Simulation summary

Compound & Space group & Theory & Calculated bandgap [eV] \\
\hline
La₃AcO₄Cl₄ & Pmm2 & HSE06 & 5.80 \\
EuPdAs & P6₃/mmc & PBE & 0.00 \\
BeB2C2 & Pmmn & HSE06 & 1.08 \\
CuBeAs & F-43m & HSEsol & 1.08 \\